compound & system & method & remark & E(0/-1) − Ev, orthorhombic Hf0.5Zr0.5O2 [eV] & E(-1/-2) − Ev, orthorhombic Hf0.5Zr0.5O2 [eV] \\
\hline
an O vacancy with added 2 H near the interface of orthorhombic Hf0.5Zr0.5O2(100) on amorphous SiO2 & 0.3 Å into the orthorhombic Hf0.5Zr0.5O2 from interface 1 & r²SCAN & one site in one model; a metastable level in HSE06; the same calculation in HSE06 missed its lab check & 4.34 & 3.97 \\